First-principles data

Pm-3m FeCo(110) on P63mc BeO(10-10) was studied in r2SCAN+rVV10 (remark: this method failed a lab check: work of separation), where its interface separation energy equals 1.35 J/m2. orthorhombic GeSe(100) deposited on α-B₆O(10-11) was studied in r2SCAN+rVV10 with HSE06 band edges, where its valence band discontinuity ΔEv (positive if higher in GeSe) equals 0.243 eV and its conduction band discontinuity ΔEc (positive if higher in GeSe) equals -1.23 eV. B3 AlSb(110) deposited on tetragonal La₂O₂Te(103) was studied in r2SCAN+rVV10 with HSE06 band edges, where its valence band discontinuity ΔEv (positive if higher in AlSb) equals 1.02 eV and its conduction band discontinuity ΔEc (positive if higher in AlSb) equals -0.0411 eV. Within DFT (r2SCAN), Pt3Ba on amorphous SiO2 (remark: a learned potential made the glass) is found to have an EWF of 3.10 eV, an electrode work function (WF) after interface cleavage of 2.09 eV and a work per unit area to separate the interface without relaxation of 0.968 J/m2. Within r2SCAN+rVV10, N₂Y₃ in #166 is found to have a D_calc of 5.34 g/cm3, an energy above the convex hull of competing phases of 32 meV/atom, a cohesive energy per atom of 6.12 eV atom⁻¹ and a density of states at the Fermi level of 0.39 per eV per atom. Within r2SCAN+rVV10 with HSE06 band edges, hexagonal MoSe₂(0001) deposited on monoclinic NiPS₃(001) is found to have a valence band discontinuity ΔEv (positive if higher in MoSe₂) of 1.49 eV and a conduction band discontinuity ΔEc (positive if higher in MoSe₂) of -0.104 eV. Fm-3m NbC(100) on Pm-3m SrHg(100) was studied in r2SCAN+rVV10, where its interface separation energy equals 1.23 J/m2, its shortest distance across the interface equals 2.76 Å and its contact potential difference Φ(NbC) − Φ(SrHg) equals 0.630 eV. a Pt(110) contact to 1L-ZrSe₃ was studied in r2SCAN+rVV10 (remark: the sheet didn't stay whole), where its energy per unit area to separate the interface into unrelaxed slabs equals 2.21 J/m2, its interfacial separation d_int equals 2.40 Å, its WF of the contact equals 5.61 eV and its shift of the vacuum level caused by the 2D overlayer equals -0.617 eV. cubic RuAl(110)/cubic CdS(110) was studied in r2SCAN+rVV10, where its shortest distance across the interface equals 2.34 Å and its interface dipole potential equals 0.303 eV. silica (SiO₂) in #166 was studied in DD-r2SCANH, where its DD-r2SCANH minimum direct gap minus fundamental gap equals 0.00 eV. Within r2SCAN+rVV10, cubic Li₂Se(110)/orthorhombic Zn₂SnO₄(010) [spinel (110)] is found to have an interface separation energy of 1.82 J/m2, a shortest distance across the interface of 1.90 Å and an interface dipole potential of 0.260 eV. C49 HfGe₂(010)/rhombohedral LaAlO₃(01-12) was studied in r2SCAN+rVV10, where its shortest distance across the interface equals 1.98 Å.